Task: estimate the optB88-vdW result for a Mg2Cd2HgTeSe4(100) slab in C2, no. 5 (19.4 Å thick) (remark: doubtful: the cells may differ in a second way, such as a distortion that only some of them made, so their differences needn't come from the stated change).
Answer: electron affinity 4.86 eV

Task: estimate the DFT-r2SCAN result for the (11-20) surface of alpha-LiAlO2 in R-3m (5.6 Å film).
Answer: electron affinity 1.98 eV

Task: estimate the rVV10 result for a sheet of CaFCl in P3m1, no. 156 (thickness 1 layer) (remark: doubtful).
Answer: electron affinity 2.88 eV

Q: What does DFT-PBE give for an InAlPSb(11-20) slab in P3m1, no. 156 (8.5 Å thick)?
A: The electron affinity is 3.94 eV.

Q: What does vdW-DF2 give for an InGaSbAs(11-20) slab in R3m, no. 160 (4.3 Å thick)?
A: The electron affinity is 3.79 eV.

Q: What does PBE+D3(BJ) give for a sheet of ZrV2O6H2 in P-3m1, no. 164 (thickness 1 layer)?
A: The electron affinity is 5.05 eV.

Task: estimate the PW91 result for a sheet of InS.
Answer: electron affinity 4.53 eV

Q: What does DFT-PBE give for a sheet of Hf3Se5S?
A: The electron affinity is 4.96 eV.